Computed values

We ran r²SCAN on Mo2RuP in C2/m, no. 12 and found that its computed electronic band gap is 0.00 eV.

We ran r2SCANh on Ag16BiGa7B8S32 in P1, no. 1 (spin polarisation off) and found that its formation energy per atom is -0.47 eV per atom.

We ran r²SCAN on CaLaNi2Si2 in P-3m1, no. 164 and found that its cell volume per atom is 19.9 Å³ per atom.

We ran r²SCAN on MoCr7 (01-12) in R-3m, no. 166 (spin polarisation off) and found that its work function φ is 4.80 eV.

When DyRh2P2 (1 1 2) in P4/nmm, no. 129 is calculated with r²SCAN, the surface energy σ is 1.01 J/m².

We ran r2SCAN+rVV10 on MnTa2Te6 in C2/m, no. 12 and found that its formation energy per atom is -0.40 eV per atom.

When langasite-type Ba3Zn3(TeO6)(PO4)2 is calculated with HSE, the magnetization M is 0.00 μ_B/atom.

When fergusonite HoTaO4 in C2/c, no. 15 is calculated with r²SCAN, the cell volume per atom is 12.1 Å³ per atom.

When Co7Ge8TaTe8 in P1 is calculated with r²SCAN, the formation energy per atom is -0.06 eV per atom.

When ordered Cd0.2Zn0.8S in R3m, no. 160 is calculated with DD-r2SCANH with spin-orbit coupling, the offset of the lowest direct gap above the band gap computed with DD-r²SCANH is 0.00 eV.

When CuSe3Br in Pmna is calculated with HSE, the computed minimum vertical gap between the valence and conduction bands is 1.97 eV.

When CsDyCdTe3 in Cmcm, no. 63 is calculated with r2SCAN+rVV10, the calculated density is 5.95 g/cm³ and the decomposition energy ΔEd (compound minus competing phases) is -21 meV per atom. Measurements on CsDyCdTe3 (Cmcm) find a density of 5.956 g/cm³ (orthorhombic, calculated from X-ray cell).

We ran r²SCAN on Ca2Ga2Se2S3 (0001) in P-3m1, no. 164 and found that its surface energy σ is 0.03 J/m².

We ran r2SCAN+rVV10 on CaAu (1 0 1) in Cmcm, no. 63 and found that its surface energy σ is 0.85 J/m².

We ran r2SCAN+rVV10 on Cu8Al3 in C2/m, no. 12 and found that its elongation of the equilibrium morphology is 1.03, its Wulff shape flatness is 1, its Wulff-averaged surface energy is 1.789 J/m², its E_form (5 nm NP) is -0.022 eV per atom and its sphericity Ψ of the equilibrium particle shape is 0.92.

When Hf2Au (1 0 5) in I4/mmm, no. 139 is calculated with r²SCAN, the work function φ is 3.98 eV.

We ran HSE on Ca3AlAs3 in Pnma, no. 62 and found that its computed electronic band gap is 1.32 eV.

When LiYSi in P-62m, no. 189 is calculated with r²SCAN, the formation energy per atom is -0.67 eV per atom.

When the (116) surface of Mg2Rh3P3 in Immm is calculated with r²SCAN, the surface energy σ is 1.02 J/m².

When UMoC2 in Pnma, no. 62 is calculated with GGA-PBEsol, the magnetization M is 0.00 μ_B/atom.

When NaLi6Au5 (1 1 2) in Immm, no. 71 is calculated with r²SCAN, the work function φ is 2.78 eV.

When Zr5Pb3S in P63/mcm, no. 193 is calculated with r²SCAN, the shear modulus G is 64 GPa and the Young's modulus is 162 GPa.

When Hf(CN2)2 in Pbcn, no. 60 is calculated with the study of doping limits (r2SCAN, against HSE06's band edges), the n-type doping limit (E_CBM − EF) is 0.38 eV.

We ran r2SCAN+rVV10 on SmBiS3 in Pnma, no. 62 (remark: 4f levels left out) and found that its computed electronic band gap is 1.86 eV.